crystal, system, functional, remark, ground-state Bader charge of Hf [e], "final-state Bader charge of Hf, including the core-hole charge [e]", max–min spread in initial-state Hf 4f7/2 chemical shifts among like atoms [eV]
clean m-HfO₂(-111), "surface Hf atom (bonded to 6 O, and to N of the adsorbate; 1.3 Å below the adsorbate-free surface's top heavy atom; one of 2 alike) beside the adsorbed product of the step SiMe3(NMe2) → SiMe3* + NMe2*, surface coverage 0.76 nm⁻²", r²SCAN on r²SCAN+rVV10 geometries, the product may have lower forms, 2.60, 2.71, 0.31